Simulation summary

According to r²SCAN, YNi$_{4}$Pd [F$\bar{4}$3m] has a real relative permittivity (n² − k²) at 633 nm of -7.7 and an imaginary permittivity ε″ at 633 nm of 21.
At the r²SCAN level, SrAg2AlSi [Imm2] shows a rigidity modulus of 32.3 GPa, an elastic modulus of 84.1 GPa, a Poisson coefficient of 0.30, a mass density of 5.62 g/cm^3, a bulk modulus of elasticity of 70.0 GPa and a universal elastic anisotropy index of 0.38.
At the r²SCAN level, Sr2AgZn3 [Imm2] shows an electric field gradient V$_{zz}$ at Sr of -2.67 ×10²¹ V/m², an EFG asymmetry parameter η at the Sr site of 0.13, a Sr quadrupolar coupling constant C$_{Q}$ (absolute value) of 19.7 MHz, a max. NQR freq. (Sr) of 3.28 MHz, an electric field gradient V$_{zz}$ at Ag of 9.68 ×10²¹ V/m² and an EFG asymmetry parameter η at the Ag site of 0.07.
According to r2SCAN+rVV10, BaCdOTe [P6$_{3}$mc] has a mean atomic volume of 27.8 A^3/atom.
At the r²SCAN level, BaGaAsF [P4/nmm] shows a Ba 5p orbital occupancy per atom of 5.9, a barium 5p band centre (filled states only, Fermi level at zero) of -14.52 eV, a Ga 4s orbital occupancy per atom of 1.4, a gallium 4s band centre (filled states only, Fermi level at zero) of -6.10 eV, a Ga 4p orbital occupancy per atom of 1.6 and a gallium 4p band centre (filled states only, Fermi level at zero) of -4.29 eV.
At the r²SCAN level, LuPt$_{2}$Cu$_{3}$ [R3m] shows a resistivity × MFP, worst axis of 18.1 ×10⁻¹⁶ Ω m².
According to r²SCAN, La$_{4}$Ir$_{3}$Ga [Pmm2] has a Ga 4s orbital occupancy per atom of 1.2, a gallium 4s band centre (filled states only, Fermi level at zero) of -6.46 eV, a Ga 4p orbital occupancy per atom of 2.1 and a gallium 4p band centre (filled states only, Fermi level at zero) of -2.15 eV.
At the r²SCAN level, Ba$_{2}$Nb$_{2}$TeO$_{10}$ [Pbca] shows a m$_{e}$* along c of 1.3 m₀ and an electron effective mass along a of 1.9 m₀.